Computed values

PBEsol at r²SCAN's lattice gives a native silicon interstitial next to a bismuth substitutional in diamond cubic Si (charge state -1, Cs symmetry) (remark: further local modes may be missing) a bond length Si-Si (the shortest at the defect, 64-site cell, one k-point) of 2.269 Å.